First-principles data

[r2SCAN meta-GGA] WC-type NbN: one-dimensional r.m.s. amplitude of vibration of niobium atoms at 0 K = 0.027 Å, one-dimensional r.m.s. amplitude of vibration of nitrogen atoms at 0 K = 0.049 Å
[r2SCAN meta-GGA] cerussite (PbCO3) (Pnma): one-dimensional r.m.s. amplitude of vibration of lead atoms at 0 K = 0.038 Å, one-dimensional r.m.s. amplitude of vibration of carbon atoms at 0 K = 0.056 Å, one-dimensional r.m.s. amplitude of vibration of oxygen atoms at 0 K = 0.071 Å
[r2SCAN+rVV10] EuAl2Cl8 (P2/c, #13): one-dimensional r.m.s. amplitude of vibration of europium atoms at 0 K = 0.045 Å, one-dimensional r.m.s. amplitude of vibration of aluminum atoms at 0 K = 0.057 Å, one-dimensional r.m.s. amplitude of vibration of chlorine atoms at 0 K = 0.066 Å
[r2SCAN meta-GGA] Ca2TiO4 (Fddd, #70): one-dimensional r.m.s. amplitude of vibration of calcium atoms at 0 K = 0.048 Å, one-dimensional r.m.s. amplitude of vibration of titanium atoms at 0 K = 0.040 Å, one-dimensional r.m.s. amplitude of vibration of oxygen atoms at 0 K = 0.061 Å
[r2SCAN meta-GGA] Cu2MnHfS4 (I-42m, #121): one-dimensional r.m.s. amplitude of vibration of copper atoms at 0 K = 0.058 Å, one-dimensional r.m.s. amplitude of vibration of manganese atoms at 0 K = 0.053 Å, one-dimensional r.m.s. amplitude of vibration of hafnium atoms at 0 K = 0.036 Å, one-dimensional r.m.s. amplitude of vibration of sulfur atoms at 0 K = 0.053 Å
[r2SCAN meta-GGA] Cd2SnGeP4 (I-4): one-dimensional r.m.s. amplitude of vibration of cadmium atoms at 0 K = 0.045 Å, one-dimensional r.m.s. amplitude of vibration of tin atoms at 0 K = 0.038 Å, one-dimensional r.m.s. amplitude of vibration of germanium atoms at 0 K = 0.041 Å, one-dimensional r.m.s. amplitude of vibration of phosphorus atoms at 0 K = 0.049 Å
[r2SCAN meta-GGA] CaTcO3 (Pnma, #62): one-dimensional r.m.s. amplitude of vibration of calcium atoms at 0 K = 0.048 Å, one-dimensional r.m.s. amplitude of vibration of technetium atoms at 0 K = 0.029 Å, one-dimensional r.m.s. amplitude of vibration of oxygen atoms at 0 K = 0.056 Å
[r2SCAN meta-GGA] AlB2-type YB2 (P6/mmm, #191): one-dimensional r.m.s. amplitude of vibration of yttrium atoms at 0 K = 0.033 Å, one-dimensional r.m.s. amplitude of vibration of boron atoms at 0 K = 0.057 Å
[r2SCAN meta-GGA] Ho3CuGeS7 (P6_3, #173): one-dimensional r.m.s. amplitude of vibration of holmium atoms at 0 K = 0.036 Å, one-dimensional r.m.s. amplitude of vibration of copper atoms at 0 K = 0.050 Å, one-dimensional r.m.s. amplitude of vibration of germanium atoms at 0 K = 0.039 Å, one-dimensional r.m.s. amplitude of vibration of sulfur atoms at 0 K = 0.050 Å
[r2SCAN meta-GGA] Mn4GeSe8 (F-43m, #216): one-dimensional r.m.s. amplitude of vibration of manganese atoms at 0 K = 0.048 Å, one-dimensional r.m.s. amplitude of vibration of germanium atoms at 0 K = 0.043 Å, one-dimensional r.m.s. amplitude of vibration of selenium atoms at 0 K = 0.047 Å
[r2SCAN meta-GGA] cubic Laves phase LaAl2 (Fd-3m): one-dimensional r.m.s. amplitude of vibration of lanthanum atoms at 0 K = 0.037 Å, one-dimensional r.m.s. amplitude of vibration of aluminum atoms at 0 K = 0.056 Å
[r2SCAN+rVV10] Er5Sb3 (P63/mcm): one-dimensional r.m.s. amplitude of vibration of erbium atoms at 0 K = 0.034 Å, one-dimensional r.m.s. amplitude of vibration of antimony atoms at 0 K = 0.036 Å
[r2SCAN+rVV10] ordered Mg0.5Cd0.5Se (I-42d, #122): one-dimensional r.m.s. amplitude of vibration of magnesium atoms at 0 K = 0.061 Å, one-dimensional r.m.s. amplitude of vibration of cadmium atoms at 0 K = 0.047 Å, one-dimensional r.m.s. amplitude of vibration of selenium atoms at 0 K = 0.046 Å
[r2SCAN+U] Ni4Ta2O9 (P-3c1, #165): one-dimensional r.m.s. amplitude of vibration of nickel atoms at 0 K = 0.039 Å, one-dimensional r.m.s. amplitude of vibration of tantalum atoms at 0 K = 0.028 Å, one-dimensional r.m.s. amplitude of vibration of oxygen atoms at 0 K = 0.053 Å
[r2SCAN+rVV10] antifluorite K2S: one-dimensional r.m.s. amplitude of vibration of potassium atoms at 0 K = 0.065 Å, one-dimensional r.m.s. amplitude of vibration of sulfur atoms at 0 K = 0.063 Å
[r2SCAN+rVV10] Ba2Mg2As2O (P6_3/mmc, #194): one-dimensional r.m.s. amplitude of vibration of barium atoms at 0 K = 0.039 Å, one-dimensional r.m.s. amplitude of vibration of magnesium atoms at 0 K = 0.056 Å, one-dimensional r.m.s. amplitude of vibration of arsenic atoms at 0 K = 0.044 Å, one-dimensional r.m.s. amplitude of vibration of oxygen atoms at 0 K = 0.059 Å
[r2SCAN meta-GGA] ordered Cd0.75Zn0.25S (P-43m, #215): one-dimensional r.m.s. amplitude of vibration of cadmium atoms at 0 K = 0.046 Å, one-dimensional r.m.s. amplitude of vibration of zinc atoms at 0 K = 0.049 Å, one-dimensional r.m.s. amplitude of vibration of sulfur atoms at 0 K = 0.052 Å
[r2SCAN meta-GGA] RaPbSi2O6 (Cmcm, #63): one-dimensional r.m.s. amplitude of vibration of radium atoms at 0 K = 0.033 Å, one-dimensional r.m.s. amplitude of vibration of lead atoms at 0 K = 0.034 Å, one-dimensional r.m.s. amplitude of vibration of silicon atoms at 0 K = 0.042 Å, one-dimensional r.m.s. amplitude of vibration of oxygen atoms at 0 K = 0.064 Å
[r2SCAN meta-GGA] Na2ZnB6O11 (C2/c): one-dimensional r.m.s. amplitude of vibration of sodium atoms at 0 K = 0.069 Å, one-dimensional r.m.s. amplitude of vibration of zinc atoms at 0 K = 0.052 Å, one-dimensional r.m.s. amplitude of vibration of boron atoms at 0 K = 0.054 Å, one-dimensional r.m.s. amplitude of vibration of oxygen atoms at 0 K = 0.060 Å
[r2SCAN meta-GGA] Ca2V2O7 (P-1): one-dimensional r.m.s. amplitude of vibration of calcium atoms at 0 K = 0.051 Å, one-dimensional r.m.s. amplitude of vibration of vanadium atoms at 0 K = 0.039 Å, one-dimensional r.m.s. amplitude of vibration of oxygen atoms at 0 K = 0.062 Å
[r2SCAN meta-GGA] ThRh2Si2 (I4/mmm): one-dimensional r.m.s. amplitude of vibration of thorium atoms at 0 K = 0.028 Å, one-dimensional r.m.s. amplitude of vibration of rhodium atoms at 0 K = 0.033 Å, one-dimensional r.m.s. amplitude of vibration of silicon atoms at 0 K = 0.046 Å
[r2SCAN meta-GGA] TiPdGe (P-62m, #189): one-dimensional r.m.s. amplitude of vibration of titanium atoms at 0 K = 0.044 Å, one-dimensional r.m.s. amplitude of vibration of palladium atoms at 0 K = 0.038 Å, one-dimensional r.m.s. amplitude of vibration of germanium atoms at 0 K = 0.039 Å
[r2SCAN+U] Ba2MnNbO6 (C2/c, #15): one-dimensional r.m.s. amplitude of vibration of barium atoms at 0 K = 0.035 Å, one-dimensional r.m.s. amplitude of vibration of manganese atoms at 0 K = 0.037 Å, one-dimensional r.m.s. amplitude of vibration of niobium atoms at 0 K = 0.031 Å, one-dimensional r.m.s. amplitude of vibration of oxygen atoms at 0 K = 0.058 Å
[r2SCAN meta-GGA] NbCoGe (Pnma): one-dimensional r.m.s. amplitude of vibration of niobium atoms at 0 K = 0.034 Å, one-dimensional r.m.s. amplitude of vibration of cobalt atoms at 0 K = 0.038 Å, one-dimensional r.m.s. amplitude of vibration of germanium atoms at 0 K = 0.035 Å
[r2SCAN meta-GGA] beta-VO(PO4): one-dimensional r.m.s. amplitude of vibration of vanadium atoms at 0 K = 0.040 Å, one-dimensional r.m.s. amplitude of vibration of phosphorus atoms at 0 K = 0.040 Å, one-dimensional r.m.s. amplitude of vibration of oxygen atoms at 0 K = 0.060 Å
[r2SCAN meta-GGA] NZP (NaZr2(PO4)3): one-dimensional r.m.s. amplitude of vibration of sodium atoms at 0 K = 0.082 Å, one-dimensional r.m.s. amplitude of vibration of zirconium atoms at 0 K = 0.034 Å, one-dimensional r.m.s. amplitude of vibration of phosphorus atoms at 0 K = 0.040 Å, one-dimensional r.m.s. amplitude of vibration of oxygen atoms at 0 K = 0.063 Å
[r2SCAN meta-GGA] KPrF4 (Pnma): one-dimensional r.m.s. amplitude of vibration of potassium atoms at 0 K = 0.058 Å, one-dimensional r.m.s. amplitude of vibration of praseodymium atoms at 0 K = 0.032 Å, one-dimensional r.m.s. amplitude of vibration of fluorine atoms at 0 K = 0.062 Å
[r2SCAN+rVV10] ZrMo2O8 (C2/m): one-dimensional r.m.s. amplitude of vibration of zirconium atoms at 0 K = 0.038 Å, one-dimensional r.m.s. amplitude of vibration of molybdenum atoms at 0 K = 0.037 Å, one-dimensional r.m.s. amplitude of vibration of oxygen atoms at 0 K = 0.066 Å
[r2SCAN meta-GGA] Ti4C3N (Pm-3m, #221): one-dimensional r.m.s. amplitude of vibration of titanium atoms at 0 K = 0.036 Å, one-dimensional r.m.s. amplitude of vibration of carbon atoms at 0 K = 0.049 Å, one-dimensional r.m.s. amplitude of vibration of nitrogen atoms at 0 K = 0.049 Å
[r2SCAN+U] CaFe2O4 (Pnma): one-dimensional r.m.s. amplitude of vibration of calcium atoms at 0 K = 0.045 Å, one-dimensional r.m.s. amplitude of vibration of iron atoms at 0 K = 0.038 Å, one-dimensional r.m.s. amplitude of vibration of oxygen atoms at 0 K = 0.053 Å
[r2SCAN meta-GGA] silinaite (NaLiSi2O5·2H2O): one-dimensional r.m.s. amplitude of vibration of sodium atoms at 0 K = 0.071 Å, one-dimensional r.m.s. amplitude of vibration of lithium atoms at 0 K = 0.081 Å, one-dimensional r.m.s. amplitude of vibration of hydrogen atoms at 0 K = 0.142 Å, one-dimensional r.m.s. amplitude of vibration of silicon atoms at 0 K = 0.042 Å, one-dimensional r.m.s. amplitude of vibration of oxygen atoms at 0 K = 0.065 Å
[r2SCAN+U] Ca2MnWO6 (R3, #146): one-dimensional r.m.s. amplitude of vibration of calcium atoms at 0 K = 0.049 Å, one-dimensional r.m.s. amplitude of vibration of manganese atoms at 0 K = 0.042 Å, one-dimensional r.m.s. amplitude of vibration of tungsten atoms at 0 K = 0.028 Å, one-dimensional r.m.s. amplitude of vibration of oxygen atoms at 0 K = 0.058 Å